First-principles data

| Compound | Space group | Case | Theory | Calculated E_gap [eV] |
|---|---|---|---|---|
| Cr₈N | P4₂/mnm, No. 136 | (100) facet, slab thickness = 4.1 Å | HSE | 0.0 |
| CuFeZn₂Na₄F₁₂ | Cm, No. 8 | - | PBEsol+DMFT | 4.8 |
| AgCaSr | P-1, No. 2 | - | r²SCAN | 0.0 |
| Ga3BN4 | P-43m | - | DD-r²SCANH | 4.3 |
| NiPd₅ | P4/mmm, No. 123 | (110) facet, slab thickness = 7.7 Å | HISS | 0.0 |
| YMg₆Ca₂ | P6/mmm, No. 191 | (11-20) facet, slab thickness = 13.6 Å | r²SCAN | 0.0 |
| GaNi₃Mn | C2/c, No. 15 | (001) facet, slab thickness = 8.2 Å | HSE | 0.0 |
| ordered Ta₀.₅Nb₀.₅AsSe | C2/c, No. 15 | - | HSE | 0.0 |